Si-terminated MnP-type RhSi(011) with an adlayer of CH2CHCH2 (axes b < a < c), cell cross-section 1.58 nm^2 | rev-vdW-DF2 | work function (3.8 per nm²): 4.11 eV | mean Bader charge per adsorbate (3.8 per nm²): -0.72 e | work function (4.4 per nm²): 4.34 eV | mean Bader charge per adsorbate (4.4 per nm²): -0.71 e | work function (5.1 per nm²): 4.57 eV | mean Bader charge per adsorbate (5.1 per nm²): -0.62 e